{"compound": "monoclinic PdAu₂Bi₄ intermetallic", "space_group": "C2/m", "method": "r2SCAN+rVV10", "resistivity times mean free path along worst axis [×10⁻¹⁶ Ω m²]": 18.1}
{"compound": "tetragonal Ni₅Zn₄Al intermetallic", "space_group": "P4/mmm", "method": "r2SCAN meta-GGA", "resistivity times mean free path along worst axis [×10⁻¹⁶ Ω m²]": 12.8}
{"compound": "orthorhombic CaLa₄Ir₂ intermetallic", "space_group": "Ima2", "method": "r2SCAN meta-GGA", "resistivity times mean free path along worst axis [×10⁻¹⁶ Ω m²]": 40.7}
{"compound": "tetragonal Ca₂Zn₄InAl₃ intermetallic", "space_group": "P4̄m2", "method": "r2SCAN meta-GGA", "resistivity times mean free path along worst axis [×10⁻¹⁶ Ω m²]": 15.0}
{"compound": "tetragonal CrPt₉Zn₂ intermetallic", "space_group": "P4/mmm", "method": "r2SCAN meta-GGA", "resistivity times mean free path along worst axis [×10⁻¹⁶ Ω m²]": 13.7}
{"compound": "Sc2CoAl3", "space_group": "P63/mmc", "method": "r2SCAN meta-GGA", "resistivity times mean free path along worst axis [×10⁻¹⁶ Ω m²]": 66.2, "spin polarisation of current [%]": 3}
{"compound": "orthorhombic Pd₈CuTe₂ (palladium copper telluride)", "space_group": "Immm", "method": "r2SCAN meta-GGA", "resistivity times mean free path along worst axis [×10⁻¹⁶ Ω m²]": 24.6}
{"compound": "LaIrAl4Si2", "space_group": "P4/mmm", "method": "r2SCAN meta-GGA", "resistivity times mean free path along worst axis [×10⁻¹⁶ Ω m²]": 29.7}
{"compound": "trigonal Nb₁₀Ge₆P", "space_group": "P3̄1m", "method": "r2SCAN meta-GGA", "resistivity times mean free path along worst axis [×10⁻¹⁶ Ω m²]": 23.9}
{"compound": "orthorhombic SrMgAu₂ intermetallic", "space_group": "Pnma", "method": "r2SCAN meta-GGA", "resistivity times mean free path along worst axis [×10⁻¹⁶ Ω m²]": 28.1}
{"compound": "Ti₃C₂ MXene", "space_group": "P6₃/mmc", "method": "r2SCAN meta-GGA", "resistivity times mean free path along worst axis [×10⁻¹⁶ Ω m²]": 43.6}
{"compound": "monoclinic Nb₂WSe₆ (niobium tungsten selenide)", "space_group": "C2/m", "method": "r2SCAN+rVV10", "resistivity times mean free path along worst axis [×10⁻¹⁶ Ω m²]": 135}
{"compound": "Zr3PN6", "space_group": "Cmc21", "method": "r2SCAN meta-GGA", "resistivity times mean free path along worst axis [×10⁻¹⁶ Ω m²]": 494}
{"compound": "monoclinic HfAuSi (hafnium gold silicide)", "space_group": "C2/m", "method": "r2SCAN meta-GGA", "resistivity times mean free path along worst axis [×10⁻¹⁶ Ω m²]": 26.5}
{"compound": "tetragonal YCo₄As₂ (yttrium cobalt arsenide)", "space_group": "P4₂/mnm", "method": "r2SCAN meta-GGA", "resistivity times mean free path along worst axis [×10⁻¹⁶ Ω m²]": 30.5, "spin polarisation of current [%]": 58}
{"compound": "monoclinic La₂Ir₂Ge (lanthanum iridium germanide)", "space_group": "C2/c", "method": "r2SCAN meta-GGA", "resistivity times mean free path along worst axis [×10⁻¹⁶ Ω m²]": 33.0}
{"compound": "Co2MnSi", "space_group": "P4/mmm", "method": "r2SCAN meta-GGA", "resistivity times mean free path along worst axis [×10⁻¹⁶ Ω m²]": 16.0, "spin polarisation of current [%]": 100}
{"compound": "monoclinic Sr₃Ga₂Sn₄ intermetallic", "space_group": "C2/m", "method": "r2SCAN meta-GGA", "resistivity times mean free path along worst axis [×10⁻¹⁶ Ω m²]": 286}
{"compound": "orthorhombic Ca₂Pd₅Ga₄ intermetallic", "space_group": "Fmmm", "method": "r2SCAN meta-GGA", "resistivity times mean free path along worst axis [×10⁻¹⁶ Ω m²]": 30.1}
{"compound": "Mg2Pd6Te", "space_group": "P-62m", "method": "r2SCAN meta-GGA", "resistivity times mean free path along worst axis [×10⁻¹⁶ Ω m²]": 23.7}
{"compound": "orthorhombic Ba₅Sr₆ intermetallic", "space_group": "Immm", "method": "r2SCAN meta-GGA", "resistivity times mean free path along worst axis [×10⁻¹⁶ Ω m²]": 97.6, "spin polarisation of current [%]": 22}
{"compound": "orthorhombic La₅YCu₆ intermetallic", "space_group": "Immm", "method": "r2SCAN meta-GGA", "resistivity times mean free path along worst axis [×10⁻¹⁶ Ω m²]": 15.7}
{"compound": "trigonal ScNb₃In₂C₂ (scandium niobium indium carbide)", "space_group": "P3m1", "method": "r2SCAN meta-GGA", "resistivity times mean free path along worst axis [×10⁻¹⁶ Ω m²]": 158}
{"compound": "tetragonal Sr₂Pd₄GaSb₃ (strontium palladium gallium antimonide)", "space_group": "P4̄m2", "method": "r2SCAN meta-GGA", "resistivity times mean free path along worst axis [×10⁻¹⁶ Ω m²]": 21.9}